Calculated properties

With DFT-HSE06, we obtain for Ag₂MgGeS₄ in Pc a calculated Eg (direct) of 2.57 eV.